Simulation summary

Formula; Symmetry; Case; Functional; Remark; Highest zone-center phonon frequency [cm⁻¹]; experiment
trigonal Se; P3221; -1.2% biaxial strain in the (0001) plane; PBE+D3(BJ); without LO-TO splitting; 201; unstrained Se (trigonal, P3121): highest zone-centre phonon 237 cm⁻¹ (A1 mode, Raman scattering)
TiSiC2; R3m; on the lattice of ZrSiC2; DFT-PBEsol; without LO-TO splitting; 626; -
ScTaO4 (scandium tantalate); P-4m2, #115; -; DFT-PBEsol; without LO-TO splitting; 682; -
TiO2 (titanium dioxide); Pnma, #62; shear strain of +1.5% between the [100] and [001] directions; PET-OMat-S (machine-learned potential); without LO-TO splitting; 977; unstrained TiO2 (rutile, P42/mnm): highest zone-centre phonon 826 cm⁻¹ (B2g, highest Raman-active mode)
Ti2Ru4RhAl3; P4mm; -; PET-OMat-S (machine-learned potential); without LO-TO splitting; 361; -
ordered Si0.625Ge0.375; P-43m, #215; -; Tersoff (force field); without LO-TO splitting; 497; -
NbMoS4; P-6m2, #187; (0001)-plane biaxial strain: +3%; PBE+D3(BJ); without LO-TO splitting; 423; -
rock-salt HfN; Fm-3m; -; DFT (LDA); without LO-TO splitting; 516; -
PtSe; P42/mmc; on the lattice of PtS; MACE-MPA-0 (machine-learned potential); without LO-TO splitting; 330; -
Sc3AlGaN5; Imm2, #44; (010)-plane biaxial strain: +1.5%; DFT (r2SCAN); without LO-TO splitting; 670; -
WO3; Cmcm; -; DFT (r2SCAN); without LO-TO splitting; 1008; -
BaGe; Cmcm; -; DFT (LDA); without LO-TO splitting; 197; -
ordered Na2S0.5Se0.5; P4/mmm, #123; (001)-plane biaxial strain: +2%; PET-MAD-S 1.6 (machine-learned potential); without LO-TO splitting; 237; -
ordered InSb0.5As0.5; P-4m2, #115; -; WC; without LO-TO splitting; 203; -
CaHgOS; P6_3mc, #186; (0001)-plane biaxial strain: +0.8%; SevenNet-0 (machine-learned potential); without LO-TO splitting; 462; -
1T-PtSe2; P-3m1; +3% biaxial strain in the (0001) plane; r2SCAN+D3(BJ); without LO-TO splitting; 219; -
ordered Ta0.5Nb0.5C; R-3m, #166; (0001)-plane biaxial strain: +1.5%; PET-MAD-S 1.6 (machine-learned potential); without LO-TO splitting; 607; -
VAl; P-6m2; +3% biaxial strain in the (0001) plane; DFT-PBEsol; without LO-TO splitting; 368; -
ScInN2; R-3m; at 2 GPa; DFT (r2SCAN); without LO-TO splitting; 608; -
ScTaNb2Mn2; Imm2; -; SevenNet-0 (machine-learned potential); without LO-TO splitting; 249; -
VWC; P3m1, #156; -; SevenNet-l3i5 (machine-learned potential); without LO-TO splitting; 575; -
antifluorite rubidium telluride; -; -; LAK; without LO-TO splitting; 87; -
Ge2InGa3S8; C222, #21; -; SevenNet-0 (machine-learned potential); without LO-TO splitting; 326; -
IrPt3Si4; Pm, #6; -; PET-OMat-S (machine-learned potential); without LO-TO splitting; 423; -